{"formula": "ScGa3O6", "sg": "Cm", "xc": "r²SCAN", "remark": "doubtful: it includes the strain energy of another functional's geometry", "heat of formation [eV/atom]": -2.46}